Relaxed structures from a DFT study of the ligand transfer Cl* + Sn(acac)2 → acac* + SnCl(acac), which hands acac to a top Cu atom (originally bonded to 4 Cl) on CuCl2(001)

They can include metastable forms and reference structures, such as a clean host or a free molecule. Learned potentials proposed many of the starting structures, and made any amorphous part.

A slab (C10Cl60Cu30H14O4Sn, net moment 28 μB), relaxed in r2SCAN+rVV10 with the first 30 atoms held:
119
Lattice="13.0369 0 0 -2.5868 12.7777 0 0 0 27.5" pbc="T T F"
Cl 9.778 0.508 6
Cl 6.129 1.36 6
Cl 2.48 2.212 6.001
Cl 11.868 3.064 6
Cl 8.219 3.916 6
Cl 4.57 4.767 6.001
Cl 0.921 5.619 6
Cl 10.309 6.471 6
Cl 6.66 7.323 6.001
Cl 3.011 8.175 6
Cl -0.638 9.027 6
Cl 8.75 9.879 6
Cl 5.101 10.73 6
Cl 1.452 11.582 6
Cl -2.197 12.434 6.001
Cu 4.473 0.582 7.36
Cu 0.824 1.434 7.36
Cu 10.212 2.286 7.36
Cu 6.563 3.138 7.36
Cu 2.914 3.989 7.36
Cu -0.735 4.841 7.36
Cu 8.653 5.693 7.36
Cu 5.004 6.545 7.36
Cu 1.355 7.397 7.36
Cu 10.743 8.249 7.36
Cu 7.094 9.1 7.36
Cu 3.445 9.952 7.36
Cu -0.204 10.804 7.36
Cu 9.184 11.656 7.36
Cu 5.535 12.508 7.36
Cl 12.203 0.657 8.717
Cl 8.547 1.516 8.717
Cl 4.901 2.364 8.72
Cl 1.259 3.215 8.721
Cl 10.639 4.066 8.715
Cl 3.36 5.759 8.726
Cl -0.298 6.617 8.721
Cl 9.072 7.48 8.709
Cl 5.444 8.315 8.723
Cl 1.795 9.169 8.724
Cl -1.86 10.027 8.719
Cl 7.528 10.877 8.72
Cl 3.885 11.724 8.716
Cl 0.22 12.587 8.712
Cl 7.005 4.915 8.788
Cu 7.114 4.887 11.183
Cl 2.331 12.773 11.626
Cl 10.58 1.943 11.709
Cl 3.37 3.61 11.747
Cl 9.218 5.423 11.66
Cl 5.387 6.242 11.672
Cl 11.203 7.925 11.749
Cl 5.946 12.148 11.749
Cl 1.201 1.11 11.758
Cl 6.893 2.752 11.786
Cl -0.316 4.48 11.753
Cl 1.782 7.021 11.757
Cl 7.548 8.733 11.781
Cl 3.87 9.579 11.772
Cl 0.208 10.411 11.766
Cl 9.594 11.326 11.758
Cu 4.977 2.042 12.604
Cu 10.964 3.746 13.033
Cu 3.636 5.465 13.041
Cu 12.591 0.323 13.122
Cu 8.893 1.204 13.063
Cu 1.642 2.867 13.136
Cu 0.079 6.278 13.085
Cu 9.499 7.163 13.079
Cu 5.845 8.033 13.105
Cu 2.197 8.821 13.12
Cu -1.478 9.714 13.102
Cu 7.917 10.566 13.11
Cu 4.257 11.414 13.093
Cu 0.668 12.233 13.074
Cl 3.698 1.326 14.328
Cl 9.361 2.953 14.416
Cl 11.438 5.512 14.424
Cl 4.177 7.195 14.41
Cl 7.285 0.392 14.453
Cl -0.028 2.088 14.498
Cl 2.083 4.623 14.503
Cl 7.749 6.307 14.463
Cl 0.553 8.016 14.497
Cl 9.915 8.925 14.464
Cl 6.278 9.792 14.489
Cl 2.63 10.592 14.491
Cl -0.994 11.488 14.472
Cl 8.367 12.328 14.491
Cl 5.882 4.339 16.526
H 11.16 3.232 16.602
H 3.608 8.497 16.828
Sn 7.477 6.01 16.918
O 6.131 7.581 16.954
H -1.352 8.73 17.028
H 4.802 9.749 17.067
O 9.016 4.671 17.15
O 8.856 7.526 17.241
C 10.241 4.922 17.469
C 10.1 7.401 17.532
C 11.096 3.707 17.585
C 4.308 8.91 17.561
H 10.192 9.532 17.563
C 10.778 6.189 17.673
C 10.847 8.681 17.728
H 12.098 3.94 17.936
H -1.205 6.245 17.905
C 5.316 7.866 17.901
H 10.615 2.988 18.249
H 3.758 9.254 18.434
H 11.262 8.718 18.738
O 7.249 5.896 18.984
C 5.323 7.285 19.175
C 6.26 6.372 19.653
H 4.557 7.61 19.863
H 5.988 4.796 21.033
C 6.172 5.873 21.059
H 7.133 6.019 21.556
H 5.384 6.362 21.626

A slab (C10Cl60Cu30H14O4Sn, net moment 28 μB), relaxed in r2SCAN+rVV10 with the first 30 atoms held:
119
Lattice="13.0369 0 0 -2.5868 12.7777 0 0 0 27.5" pbc="T T F"
Cl 9.778 0.508 6
Cl 6.129 1.36 6
Cl 2.48 2.212 6.001
Cl 11.868 3.064 6
Cl 8.219 3.916 6
Cl 4.57 4.767 6.001
Cl 0.921 5.619 6
Cl 10.309 6.471 6
Cl 6.66 7.323 6.001
Cl 3.011 8.175 6
Cl -0.638 9.027 6
Cl 8.75 9.879 6
Cl 5.101 10.73 6
Cl 1.452 11.582 6
Cl -2.197 12.434 6.001
Cu 4.473 0.582 7.36
Cu 0.824 1.434 7.36
Cu 10.212 2.286 7.36
Cu 6.563 3.138 7.36
Cu 2.914 3.989 7.36
Cu -0.735 4.841 7.36
Cu 8.653 5.693 7.36
Cu 5.004 6.545 7.36
Cu 1.355 7.397 7.36
Cu 10.743 8.249 7.36
Cu 7.094 9.1 7.36
Cu 3.445 9.952 7.36
Cu -0.204 10.804 7.36
Cu 9.184 11.656 7.36
Cu 5.535 12.508 7.36
Cl 12.203 0.657 8.717
Cl 8.548 1.516 8.716
Cl 4.9 2.364 8.72
Cl 1.259 3.214 8.721
Cl 10.639 4.066 8.715
Cl 3.36 5.759 8.727
Cl -0.298 6.616 8.722
Cl 9.071 7.481 8.709
Cl 5.444 8.315 8.723
Cl 1.795 9.169 8.725
Cl -1.859 10.027 8.719
Cl 7.528 10.877 8.72
Cl 3.885 11.725 8.716
Cl 0.22 12.586 8.712
Cl 7.004 4.917 8.788
Cu 7.118 4.894 11.182
Cl 4.915 0.003 11.628
Cl 10.583 1.957 11.711
Cl 9.223 5.431 11.657
Cl 5.389 6.249 11.681
Cl 5.943 12.159 11.744
Cl 1.203 1.124 11.761
Cl 6.891 2.759 11.783
Cl 3.37 3.625 11.755
Cl -0.317 4.494 11.767
Cl 1.78 7.032 11.776
Cl 11.207 7.933 11.754
Cl 7.548 8.742 11.773
Cl 3.866 9.586 11.774
Cl 0.207 10.422 11.774
Cl 9.596 11.34 11.754
Cu 4.973 2.051 12.603
Cu 10.964 3.76 13.042
Cu 12.593 0.335 13.121
Cu 8.891 1.212 13.056
Cu 1.644 2.88 13.144
Cu 3.639 5.477 13.054
Cu 0.078 6.285 13.109
Cu 9.5 7.172 13.077
Cu 5.845 8.046 13.101
Cu 2.197 8.834 13.131
Cu -1.484 9.723 13.104
Cu 7.918 10.576 13.102
Cu 4.256 11.421 13.093
Cu 0.667 12.244 13.078
Cl 3.697 1.335 14.332
Cl 7.286 0.402 14.45
Cl 9.358 2.956 14.412
Cl 11.433 5.521 14.45
Cl 4.187 7.21 14.422
Cl -0.028 2.096 14.503
Cl 2.086 4.634 14.515
Cl 7.754 6.304 14.451
Cl 0.552 8.03 14.509
Cl 9.902 8.941 14.46
Cl 6.276 9.809 14.479
Cl 2.63 10.604 14.499
Cl -0.998 11.498 14.474
Cl 8.37 12.335 14.487
Cl 5.84 4.401 16.533
H 11.275 3.186 16.616
H 3.749 8.603 16.815
H -1.672 8.798 16.827
Sn 7.513 6.002 16.902
O 6.236 7.629 16.96
O 8.978 4.575 17.118
H 4.952 9.832 17.112
O 8.982 7.427 17.215
C 10.19 4.747 17.518
C 10.983 3.491 17.626
C 10.192 7.227 17.601
C 4.437 8.988 17.573
C 10.78 5.978 17.797
C 10.996 8.468 17.804
C 5.425 7.924 17.908
H 10.361 2.691 18.029
H 11.813 5.965 18.112
H 11.883 3.624 18.222
H 10.364 9.265 18.193
H 3.873 9.317 18.442
H -1.187 8.296 18.454
O 7.309 5.897 18.973
C 5.423 7.336 19.179
C 6.34 6.4 19.65
H 4.668 7.677 19.872
H 6.059 4.833 21.039
C 6.255 5.907 21.059
H 7.222 6.044 21.547
H 5.478 6.409 21.629

A slab (C10Cl60Cu30H14O4Sn, net moment 28 μB), relaxed in r2SCAN+rVV10 with the first 30 atoms held:
119
Lattice="13.0369 0 0 -2.5868 12.7777 0 0 0 27.5" pbc="T T F"
Cl 9.778 0.508 6
Cl 6.129 1.36 6
Cl 2.48 2.212 6.001
Cl 11.868 3.064 6
Cl 8.219 3.916 6
Cl 4.57 4.767 6.001
Cl 0.921 5.619 6
Cl 10.309 6.471 6
Cl 6.66 7.323 6.001
Cl 3.011 8.175 6
Cl -0.638 9.027 6
Cl 8.75 9.879 6
Cl 5.101 10.73 6
Cl 1.452 11.582 6
Cl -2.197 12.434 6.001
Cu 4.473 0.582 7.36
Cu 0.824 1.434 7.36
Cu 10.212 2.286 7.36
Cu 6.563 3.138 7.36
Cu 2.914 3.989 7.36
Cu -0.735 4.841 7.36
Cu 8.653 5.693 7.36
Cu 5.004 6.545 7.36
Cu 1.355 7.397 7.36
Cu 10.743 8.249 7.36
Cu 7.094 9.1 7.36
Cu 3.445 9.952 7.36
Cu -0.204 10.804 7.36
Cu 9.184 11.656 7.36
Cu 5.535 12.508 7.36
Cl 12.201 0.658 8.716
Cl 8.55 1.517 8.716
Cl 4.9 2.365 8.721
Cl 1.256 3.216 8.719
Cl 10.64 4.066 8.718
Cl 3.359 5.76 8.726
Cl -0.296 6.615 8.723
Cl 9.076 7.476 8.713
Cl 5.444 8.315 8.723
Cl 1.794 9.169 8.723
Cl -1.86 10.026 8.719
Cl 7.528 10.877 8.719
Cl 3.885 11.725 8.714
Cl 0.217 12.589 8.708
Cl 7.007 4.917 8.796
Cu 7.122 4.881 11.178
Cl 2.321 12.76 11.589
Cl 1.179 1.127 11.74
Cl 10.57 1.963 11.742
Cl 3.328 3.637 11.721
Cl 9.202 5.415 11.74
Cl 5.387 6.232 11.679
Cl 0.189 10.405 11.742
Cl 9.588 11.338 11.739
Cl 5.923 12.179 11.744
Cl 6.881 2.754 11.798
Cl -0.33 4.483 11.787
Cl 1.778 7.012 11.775
Cl 11.177 7.916 11.77
Cl 7.544 8.728 11.759
Cl 3.851 9.581 11.755
Cu 4.909 2.055 12.497
Cu 3.618 5.485 13.04
Cu 0.654 12.231 13.032
Cu 12.582 0.329 13.114
Cu 8.875 1.222 13.078
Cu 1.617 2.881 13.125
Cu 10.974 3.745 13.106
Cu 0.06 6.287 13.11
Cu 5.832 8.032 13.07
Cu 2.188 8.827 13.115
Cu -1.479 9.712 13.102
Cu 7.918 10.565 13.076
Cu 4.232 11.427 13.075
Cu 9.525 7.143 13.166
Cl 3.68 1.321 14.278
Cl 4.201 7.2 14.429
Cl 6.232 9.823 14.411
Cl -0.998 11.504 14.447
Cl 7.272 0.387 14.47
Cl -0.035 2.086 14.495
Cl 9.363 2.926 14.465
Cl 2.105 4.606 14.522
Cl 11.449 5.528 14.476
Cl 0.551 8.037 14.489
Cl 9.92 8.959 14.482
Cl 2.609 10.607 14.475
Cl 8.373 12.301 14.489
Cl 7.783 6.395 14.589
H 5.663 2.414 16.332
H 4.225 3.407 16.454
H 4.266 9.23 16.666
O 6.303 4.912 16.752
C 5.044 2.976 17.036
Sn 7.764 6.332 17.09
O 6.201 7.688 17.082
H 10.566 9.957 17.068
Cl 9.531 4.823 17.341
O 9.02 7.917 17.445
C 6.243 8.934 17.388
H 4.986 10.681 17.416
C 4.909 9.597 17.466
C 5.857 4.077 17.621
C 8.7 9.152 17.65
C 7.407 9.66 17.657
H 4.643 2.302 17.789
H 7.292 10.717 17.847
C 9.868 10.044 17.903
H 9.572 11.083 18.025
H 4.441 9.315 18.415
H 10.394 9.697 18.795
C 6.071 4.156 19
O 7.32 6.183 19.126
H 5.635 3.374 19.604
C 6.741 5.177 19.674
C 6.82 5.16 21.167
H 7.868 5.06 21.459
H 6.242 4.351 21.605
H 6.471 6.118 21.556

A slab (C5Cl59Cu30H7O2, net moment 30 μB), relaxed in r2SCAN+rVV10 with the first 30 atoms held:
103
Lattice="13.0369 0 0 -2.5868 12.7777 0 0 0 27.5" pbc="T T F"
Cl 9.778 0.508 6
Cl 6.129 1.36 6
Cl 2.48 2.212 6.001
Cl 11.868 3.064 6
Cl 8.219 3.916 6
Cl 4.57 4.767 6.001
Cl 0.921 5.619 6
Cl 10.309 6.471 6
Cl 6.66 7.323 6.001
Cl 3.011 8.175 6
Cl -0.638 9.027 6
Cl 8.75 9.879 6
Cl 5.101 10.73 6
Cl 1.452 11.582 6
Cl -2.197 12.434 6.001
Cu 4.473 0.582 7.36
Cu 0.824 1.434 7.36
Cu 10.212 2.286 7.36
Cu 6.563 3.138 7.36
Cu 2.914 3.989 7.36
Cu -0.735 4.841 7.36
Cu 8.653 5.693 7.36
Cu 5.004 6.545 7.36
Cu 1.355 7.397 7.36
Cu 10.743 8.249 7.36
Cu 7.094 9.1 7.36
Cu 3.445 9.952 7.36
Cu -0.204 10.804 7.36
Cu 9.184 11.656 7.36
Cu 5.535 12.508 7.36
Cl 12.206 0.652 8.723
Cl 8.553 1.512 8.72
Cl 4.905 2.361 8.716
Cl 1.26 3.21 8.723
Cl 10.652 4.058 8.716
Cl 7.001 4.917 8.716
Cl 3.334 5.773 8.708
Cl -0.303 6.62 8.721
Cl 9.08 7.479 8.715
Cl 5.444 8.319 8.724
Cl 1.789 9.175 8.72
Cl -1.861 10.026 8.72
Cl 7.534 10.871 8.729
Cl 3.885 11.728 8.716
Cl 0.221 12.586 8.71
Cl 4.843 0.094 11.613
Cl 9.313 5.389 11.613
Cl 5.359 6.128 11.581
Cl 1.203 1.129 11.769
Cl 10.621 2.004 11.764
Cl 6.847 2.951 11.766
Cl 3.405 3.605 11.785
Cl -0.264 4.533 11.782
Cl 1.818 7.083 11.768
Cl 11.162 7.989 11.782
Cl 3.846 9.701 11.795
Cl 0.119 10.481 11.779
Cl 5.924 12.274 11.784
Cl 9.496 11.332 11.904
Cu 7.192 5.101 12.319
Cl 7.27 8.8 12.371
Cu 5.117 2.038 12.78
Cu 3.727 5.557 12.997
Cu 8.878 1.334 13.073
Cu 1.689 2.909 13.125
Cu 11.057 3.788 13.111
Cu 0.152 6.319 13.132
Cu 9.549 7.101 13.099
Cu 4.195 11.531 13.082
Cu 0.628 12.26 13.091
Cu 12.613 0.396 13.17
Cu 2.292 8.848 13.176
Cu -1.497 9.731 13.182
Cu 7.807 10.769 13.334
Cl 7.766 6.187 14.294
Cl 7.123 0.647 14.362
Cl 3.694 1.342 14.375
Cl 4.22 7.237 14.421
Cl 0.05 2.19 14.509
Cl 9.396 3.038 14.464
Cl 2.185 4.698 14.456
Cl 11.517 5.553 14.485
Cl 0.602 8.079 14.499
Cu 6.534 8.159 14.503
Cl 2.589 10.705 14.496
Cl -1.02 11.521 14.514
Cl 9.96 8.821 14.574
Cl 8.415 12.526 14.609
Cl 6.119 10.362 14.826
O 6.651 7.835 16.429
H 4.14 8.8 16.557
O 7.861 5.988 17.429
C 5.87 7.898 17.429
C 4.742 8.886 17.461
H 5.159 9.895 17.478
H 4.115 8.735 18.335
C 7.126 6.104 18.425
C 6.087 7.052 18.517
H 7.313 4.14 19.23
H 5.485 7.121 19.409
C 7.407 5.167 19.582
H 8.434 5.314 19.913
H 6.718 5.344 20.404

A slab (C10Cl60Cu30H14O4Sn, net moment 28 μB), relaxed in r2SCAN+rVV10 with the first 30 atoms held:
119
Lattice="13.0369 0 0 -2.5868 12.7777 0 0 0 27.5" pbc="T T F"
Cl 9.778 0.508 6
Cl 6.129 1.36 6
Cl 2.48 2.212 6.001
Cl 11.868 3.064 6
Cl 8.219 3.916 6
Cl 4.57 4.767 6.001
Cl 0.921 5.619 6
Cl 10.309 6.471 6
Cl 6.66 7.323 6.001
Cl 3.011 8.175 6
Cl -0.638 9.027 6
Cl 8.75 9.879 6
Cl 5.101 10.73 6
Cl 1.452 11.582 6
Cl -2.197 12.434 6.001
Cu 4.473 0.582 7.36
Cu 0.824 1.434 7.36
Cu 10.212 2.286 7.36
Cu 6.563 3.138 7.36
Cu 2.914 3.989 7.36
Cu -0.735 4.841 7.36
Cu 8.653 5.693 7.36
Cu 5.004 6.545 7.36
Cu 1.355 7.397 7.36
Cu 10.743 8.249 7.36
Cu 7.094 9.1 7.36
Cu 3.445 9.952 7.36
Cu -0.204 10.804 7.36
Cu 9.184 11.656 7.36
Cu 5.535 12.508 7.36
Cl 12.203 0.658 8.717
Cl 8.551 1.514 8.715
Cl 4.894 2.372 8.709
Cl 1.258 3.212 8.72
Cl 10.636 4.07 8.717
Cl 3.356 5.763 8.723
Cl -0.294 6.614 8.716
Cl 9.082 7.475 8.721
Cl 5.448 8.313 8.726
Cl 1.795 9.17 8.724
Cl -1.867 10.035 8.712
Cl 7.525 10.877 8.72
Cl 3.881 11.728 8.721
Cl 0.229 12.582 8.719
Cl 6.995 4.909 8.789
Cu 7.051 4.807 11.177
Cl 11.404 7.927 11.629
Cl 4.879 0.19 11.741
Cl 10.62 1.996 11.715
Cl 6.938 2.64 11.664
Cl 5.381 6.231 11.675
Cl 7.558 8.733 11.745
Cl 5.975 12.168 11.748
Cl 1.229 1.101 11.763
Cl 3.368 3.617 11.783
Cl -0.302 4.508 11.758
Cl 9.096 5.444 11.796
Cl 1.803 7.052 11.774
Cl 3.893 9.606 11.754
Cl 0.26 10.474 11.768
Cl 9.58 11.353 11.76
Cu 9.41 7.465 12.609
Cu 8.933 1.254 13.035
Cu 5.793 8.106 13.036
Cu 12.612 0.342 13.128
Cu 5.282 2.016 13.07
Cu 1.644 2.897 13.114
Cu 11.009 3.792 13.074
Cu 3.717 5.425 13.108
Cu 0.081 6.311 13.1
Cu 2.216 8.84 13.122
Cu -1.433 9.663 13.077
Cu 7.944 10.572 13.137
Cu 4.287 11.423 13.076
Cu 0.616 12.263 13.101
Cl 9.857 8.862 14.333
Cl 7.289 0.441 14.41
Cl 9.39 2.978 14.429
Cl 4.206 7.234 14.404
Cl 3.649 1.251 14.461
Cl 0.01 2.1 14.497
Cl 5.766 3.895 14.476
Cl 2.08 4.654 14.498
Cl 11.486 5.529 14.462
Cl 0.565 8.071 14.495
Cl 6.308 9.793 14.503
Cl 2.681 10.613 14.493
Cl -1.029 11.441 14.473
Cl 8.375 12.364 14.5
Cl 7.401 6.053 16.545
H 9.378 1.2 16.655
Sn 5.987 4.225 16.931
H 2.946 7.708 16.893
O 4.232 5.322 16.953
H 1.907 6.307 16.991
O 7.531 2.889 17.164
H 2.91 0.951 17.321
O 4.682 2.651 17.274
C 7.453 1.629 17.421
H 1.401 12.308 17.359
C 8.777 0.952 17.532
C 4.978 1.425 17.516
C 6.272 0.91 17.593
C 2.623 6.902 17.559
H 6.096 12.651 17.623
C 3.809 0.527 17.762
H 3.78 12.626 17.773
C 3.808 6.067 17.905
H 9.304 1.353 18.401
H 2.15 7.332 18.439
H 3.658 0.434 18.841
O 6.061 4.472 18.997
C 4.366 6.136 19.187
C 5.415 5.357 19.669
H 3.91 6.828 19.879
C 5.869 5.499 21.086
H 6.915 5.814 21.086
H 5.832 4.524 21.574
H 5.272 6.215 21.644
